Computed values

Al4GaY3O12 (R3, No. 146) | DFT-PBEsol | ΔE_f: -3.2 eV atom⁻¹